DFT results

DFT-r2SCAN run on GdPdAl (P-62m) finished: on-site magnetic moment m_Gd = 7.12 μB
r²SCAN+rVV10 run on K3MnNp2Te6 (C2/m) finished: on-site magnetic moment m_Mn = 4.51 μB, on-site magnetic moment m_Np = 3.67 μB